Calculated properties

[DFT-HSE06] Ti(CO3)2 in P21/c, (010) surface, ending in 2 O over C, from the bulk band edges: ionization energy = 9.6 eV
[DFT-HSE06] lithium carbodiimide in I4/mmm, No. 139, nitrogen monovacancy: transition level above valence band (+1/0) = 3.86 eV, transition level below conduction band (+1/0) = 1.03 eV, transition level above valence band (0/-1) = 4.85 eV, transition level below conduction band (0/-1) = 0.04 eV